Computed values

| formula | symmetry | case | functional | result |
|---|---|---|---|---|
| Mg3GeO | Pm-3m | - | SOGGA | lowest optical phonon at the zone centre (negative if imaginary) 163.8 cm⁻¹ |
| Pd2B | Pnnm | [001] axis strained uniaxially by -1% | DFT-PBEsol | lowest optical phonon at the zone centre (negative if imaginary) 102.2 cm⁻¹ |
| WZ indium monoarsenide | - | +2% uniaxial deformation along [11-20], cell otherwise fixed | DFT-r2SCAN | lowest optical phonon at the zone centre (negative if imaginary) 42.82 cm⁻¹ |
| fluorite-type nickel disilicide | - | -2.25% (110) biaxial strain | DFT-PBEsol | lowest optical phonon at the zone centre (negative if imaginary) 300.8 cm⁻¹; electron-phonon coupling constant λ 0.271; electrons' mean free path at 300 K 13.97 nm |